Computed values

Within GGA-PBEsol, As1 Rh1 Sc1 (10-10) in No. 189 (slab thickness = 11.4 Å) is found to have a surface energy σ of 1.78 J m⁻². Pt2 Sn1 Y1 (10-10) in No. 194 (slab thickness = 7.8 Å) was studied in GGA-PBEsol, where its surface energy σ equals 1.78 J m⁻². Within HISS, Br1 Cu1 I1 Na1 (11-20) in No. 156 (slab thickness = 6.5 Å) (remark: doubtful: it includes the strain energy of another functional's geometry) is found to have a surface energy σ of 0.11 J m⁻². The (110) surface of HfZr2CN2 in I4/mmm (6.9 Å film) was studied in PET-OMAD-S (machine-learned potential), where its surface energy σ equals 1.61 J m⁻². Ga2 In2 Mg7 (100) in No. 12 (slab thickness = 6.8 Å) was studied in WC (remark: doubtful: it includes the strain energy of another functional's geometry), where its surface energy σ equals 0.80 J m⁻². Within rVV10, Ca1 Mg6 Y2 (11-20) in No. 191 (slab thickness = 13.5 Å) (remark: doubtful: it includes the strain energy of another functional's geometry) is found to have a surface energy σ of 0.91 J m⁻². Al1 Ga2 (001) in No. 123 (slab thickness = 18.4 Å) was studied in LDA (VWN) (remark: doubtful: it includes the strain energy of another functional's geometry), where its surface energy σ equals 0.65 J m⁻². Within r2SCAN meta-GGA, F6 In2 Zr1 (010) in No. 12 (slab thickness = 11.6 Å) is found to have a surface energy σ of 0.16 J m⁻².